Crystal & Space group & System & Functional & Result \\
\hline
BaSrSiS₄ & Pnma, #62 & - & r²SCAN+U ΔSCF, scaled to measurement & est. first 4f-to-5d transition energy of Ce(III) in absorption 3.23 eV \\
Mn₃CoRu₂As₃ (102) & Amm2, #38 & - & r²SCAN & surface formation energy 1.1 J/m2 \\
Mo₃Zn₃N & Fd3̄m, #227 & - & r²SCANh & total magnetic moment per atom 0.0 μB per atom \\
TeF₄ (tellurium(IV) fluoride) & P2₁2₁2₁, #19 & - & r²SCAN+rVV10 & theoretical energy gap 5.0 eV \\
tri-alpha-PbO2-type zinc tantalate & - & - & r²SCAN & ΔG_OH* 1.27 eV; Gibbs free energy change for converting adsorbed OH to adsorbed O 2.89 eV; absolute deviation of ΔG_O − ΔG_OH from 1.6 eV 1.29 eV \\
W5Si3 & I4/mcm & (321) surface & r²SCAN & surface formation energy 2.6 J/m2 \\
CuGa₂AsS₂ & I4̄m2, #119 & - & DD-RSH-CAM with spin-orbit coupling & theoretical energy gap 1.4 eV \\
Zr₂Nb₂C₃ (0001) & R3̄m, #166 & slab: large & r²SCAN & F adsorption energy (r2SCAN) -2.125 eV \\